DFT results

transition-state theory on RPBE//r²SCAN+rVV10 predicts that the etch step (*Ge)(*GeH)2GeH + HF(g) + H2O(g) → (*GeH)2GeHF + *GeH + H2O(g) (HF breaking the Ge-Ge back bond, with H2O as the proton's relay) on H-covered Ge(110) with one adatom bound to each topmost Ge (A_cell = 1.36 nm²) (remark: r2SCAN+rVV10 missed its lab check on barriers; this method's largest rise lies between other states) has a log10 of the rate constant of crossing the barrier in s⁻¹ (from the adsorbed state, 25 °C) of -19.0 and a log10 of the rate constant of crossing the barrier in s⁻¹ (from the adsorbed state, 250 °C) of -6.6.
transition-state theory on r²SCAN+rVV10 predicts that the reaction O-Si(OEt)3* + H2O + H2O → O-Si(OH)(OEt)2* + EtOH + H2O (co-reactant's ligand exchange; following O-H* + Si(OEt)4 → O-Si(OEt)3* + EtOH; the grafted Si is bonded to one O of the surface) on α-cristobalite SiO2(101) terminated by 4.9 non-geminal single silanol groups per nm² (in-plane supercell area 1.63 nm²) (remark: this method missed its lab check on barriers; a lower path may exist) has a log10 of the rate constant of crossing the barrier in s⁻¹ (from the adsorbed state, 100 °C) of -6.0, a log10 of the rate constant of crossing the barrier in s⁻¹ (from the adsorbed state, 200 °C) of -2.3, a log10 of the rate constant of crossing the barrier in s⁻¹ (from the adsorbed state, 300 °C) of 0.0 and a log10 of the rate constant of crossing the barrier in s⁻¹ (from the adsorbed state, 400 °C) of 1.7.